Simulation summary

[DFT (r2SCAN)] Sr2Y2Ge2O (space group No. 139): volume = 25.5 Å³/atom
[r2SCAN+rVV10] KNa2TlCl6 (space group R3): distance to the convex hull = 25 meV atom⁻¹, cohesive energy per atom = 3.03 eV/atom, mass density = 3.09 g/cm³, formation energy per atom including spin-orbit coupling = -1.682 eV/atom
[DFT (r2SCAN)] Zr7S12 (space group P-1): N_4d(EF) of Zr in states/(eV·Zr atom) = 0.70, N_3p(EF) of S in states/(eV·S atom) = 0.10
[DFT (r2SCAN)] CaMg5P4 (space group No. 164): distance to the convex hull = 21 meV atom⁻¹, cohesive energy per atom = 3.38 eV/atom, mass density = 2.31 g/cm³
[DFT (r2SCAN)] MgPd2In2 (space group No. 127): electronic DOS at the Fermi energy = 0.21 per eV per atom
[r2SCAN+U] Mn3(PO4)2 (space group No. 2): electric field gradient (EFG) Vzz at phosphorus nuclei = -1.44 ×10²¹ V/m², asymmetry parameter η of the P EFG tensor = 0.28
[DFT (r2SCAN)] RbCdAlF6 (space group No. 74): calculated Eg = 5.36 eV
[r2SCAN shifted to the HSE06 gap] Na4BiInO6 (space group No. 5): principal refractive index at 589 nm (axis nearly normal to the ab plane) = 1.91, refractive index nb at 589 nm = 1.97, refractive index at 589 nm in a direction 4° from the a axis = 1.97
[DFT (r2SCAN)] Y2AlSi (space group No. 26): volume = 23.4 Å³/atom
[DFT (r2SCAN)] Ag3Au2Zn4 (space group C2/m): reflectance at 450 nm = 51 %, reflectance at 550 nm = 77 %, reflectance at 633 nm = 93 %, reflectance at 650 nm = 94 %
[r2SCAN+U] NiPtSnO6 (space group P42nm): volume = 11.0 Å³/atom
[DFT (r2SCAN)] Mg2GeO4 (space group No. 74): Pugh's ratio B/G = 1.95, vl = 8.04 km/s, vt = 4.43 km/s, average sound velocity = 4.94 km/s, characteristic Debye temperature Θ = 675 K, minimum lattice thermal conductivity κ_min = 2.0 W/mK [measured: Mg2GeO4 (olivine structure, Pnma): longitudinal speed of sound 7.4 km/s (polycrystal, bulk density 4.028 g/cm3), transverse speed of sound 4.4 km/s (polycrystal, bulk density 4.028 g/cm3)]
[r2SCAN+rVV10 shifted to the HSE06 gap] C11H13Br2N3Ni (space group No. 2): RI (long-wavelength limit) = 1.76, ion-clamped dielectric constant = 3.10, refractive index n (λ = 589 nm) = 1.79, optical birefringence (λ → ∞) = 0.157, Δn(589 nm) = 0.165, Abbe's number = 32
[DFT (r2SCAN)] W2FePt (space group No. 123): C_abs/V of a small sphere in water (400–700 nm) = 9.9 μm²/μm³, C_abs/V of a small sphere in water (700–1350 nm) = 3.2 μm²/μm³
[r2SCAN+rVV10] CaLaAgTe2Se (space group Cmcm): c-axis hole mass mh,c = 0.48 m₀, a-axis hole effective mass = 0.74 m₀, effective hole mass parallel to b = 1.1 m₀
[r2SCAN+U+rVV10] CsKMn2Cl6 (space group No. 15): maximum sphere-projected spin moment = 4.30 μ_B, stabilization energy of the best altermagnetic state over the best competing magnetic state = -0.1 meV per magnetic atom
[hybrid DFT (HSE06)] AuSbS3 (space group No. 14): calculated Eg = 1.44 eV
[DFT (r2SCAN)] TiTa3 (space group No. 123): real relative permittivity (n² − k²) at 633 nm = -5.6, dielectric loss factor ε″ at 633 nm wavelength = 7.4
[DFT (r2SCAN)] Y5Mg5Fe4Al12Si6 (space group No. 123): number of electrons in occupied 3p states per Si atom = 3.0, barycentre of the filled part of the Si 3p band referenced to the Fermi energy = -3.87 eV
[DFT (r2SCAN)] MgSiP2 (space group No. 33): slope of Eg versus pressure = -11.1 meV/GPa, calculated volumetric deformation potential of the energy gap = 0.87 eV, calculated derivative of the smallest direct gap with respect to ln V = 1.68 eV, B = 78.3 GPa
[DFT (r2SCAN)] Mn2RuPt9 (space group No. 123): magnitude of the Mn spin magnetic moment with spin-orbit coupling = 4.11 μ_B, magnitude of the Ru spin magnetic moment with spin-orbit coupling = 2.05 μ_B, total spin magnetization with SOC = 13.10 μB per formula unit
[DFT (r2SCAN)] Mg8Pd2Si (space group No. 12): average Bader volume of Mg = 7.7 Å3, average Bader volume of Pd = 51.2 Å3, average Bader volume of Si = 46.9 Å3
[r2SCAN+rVV10] Sc5SiTe5 (space group No. 12): spectral width of the indefinite-permittivity range = 0.00 eV, absorptive part ε2 of the interband dielectric function averaged from 800 to 2500 nm = 5.4
[hybrid DFT (HSE06)] C11H19Cl2FeN2PS (space group P-1): calculated Eg = 3.30 eV